First-principles data

Within rev-vdW-DF2, an ordered monolayer of the amine C6H7N (R-NH2 → RNH2*, R = phenyl) on Cu(111) (clean surface) (packing density 5.21 molecules/nm², 2 per supercell) (remark: this kind of calculation missed its lab check; such tilts were far too large; not every molecule is bonded to the surface) is found to have a mean tilt of the tails from the surface normal of 30.5 degrees.
An ordered monolayer of the thiol C12H10S (R-SH → RS* + H*, R = biphenyl-4-yl, H* on a surface anion) on bare monoclinic HfO2(001) (2.53 molecules per nm², 2 per cell) was studied in rev-vdW-DF2 (remark: this kind of calculation missed its lab check; such tilts were far too large; includes a rearrangement of the surface), where its mean tilt of the tails from the surface normal equals 60 degrees.